In<sub>4</sub>Ga<sub>4</sub>SSe<sub>7</sub> (No. 8) | HSE06+D3(BJ) | computed widest gap in the density of states around E<sub>F</sub> 1.386 eV | computed energy gap between occupied and unoccupied states 1.386 eV
InSb<sub>2</sub>O<sub>4</sub>Br (No. 123) | HSE | computed widest gap in the density of states around E<sub>F</sub> 1.852 eV | computed energy gap between occupied and unoccupied states 1.852 eV
chalcopyrite ZnSnP<sub>2</sub> | DD-r2SCANH | computed widest gap in the density of states around E<sub>F</sub> 1.649 eV | computed energy gap between occupied and unoccupied states 1.649 eV [lab value: band gap = 1.45 eV (chalcopyrite, 300 K, direct, undoped)]
Sr<sub>3</sub>SeTe<sub>2</sub> (No. 164), neutral vacancy on the Sr sublattice (V<sub>Sr</sub>) (next to 3 Se and 3 Te), 24-site supercell | HSE | computed widest gap in the density of states around E<sub>F</sub> 2.616 eV | computed energy gap between occupied and unoccupied states 0.000 eV
HgB2SnO6 (R-3), neutral B vacancy, 40-atom cell | HSE (remark: doubtful) | computed widest gap in the density of states around E<sub>F</sub> 1.998 eV
anorpiment (As<sub>2</sub>S<sub>3</sub>), Si on the As site (Si<sub>As</sub>) (site 1 of 4), sublattice concentration 1/16 | B3LYP | computed widest gap in the density of states around E<sub>F</sub> 1.873 eV | computed energy gap between occupied and unoccupied states 1.873 eV | total spin magnetic moment of the cell 1 Bohr magnetons | maximum spin magnetic moment on a single atom 0.251 Bohr magnetons [lab value: undoped As2S3 (amorphous): optical gap = 2.3 eV (approximate one-photon absorption edge)]
TeSe2 (C2), neutral Te vacancy, 24-atom cell | r2SCAN+D3(BJ) | computed widest gap in the density of states around E<sub>F</sub> 0.542 eV | computed energy gap between occupied and unoccupied states 0.000 eV
CdI2-type SnSe<sub>2</sub>, B on the Sn site (B<sub>Sn</sub>), sublattice concentration 1/9 | HSE06+D3(BJ) | computed widest gap in the density of states around E<sub>F</sub> 0.210 eV | computed energy gap between occupied and unoccupied states 0.000 eV [lab value: undoped SnSe2 (P-3m1): band gap = 1.02 eV]
Ga<sub>5</sub>AlN<sub>5</sub>P (No. 8) | r2SCANh | computed widest gap in the density of states around E<sub>F</sub> 0.795 eV | computed energy gap between occupied and unoccupied states 0.795 eV
Cs2NaIrCl6 (P-3m1), O substituting for Cl, 1 in 18 | HSE | computed widest gap in the density of states around E<sub>F</sub> 2.180 eV | computed energy gap between occupied and unoccupied states 2.180 eV | total spin magnetic moment of the cell 1 Bohr magnetons | maximum spin magnetic moment on a single atom 0.549 Bohr magnetons
Ge<sub>4</sub>Si<sub>3</sub> (No. 8) | HSE | computed widest gap in the density of states around E<sub>F</sub> 1.042 eV | computed energy gap between occupied and unoccupied states 1.042 eV
CdZnO<sub>2</sub> (No. 122) | N12-SX | computed widest gap in the density of states around E<sub>F</sub> 1.532 eV | computed energy gap between occupied and unoccupied states 1.532 eV